Computed values

Calculations on a sheet of HfZrV2S8 with BLYP yield a calculated energy gap of 0.00 eV.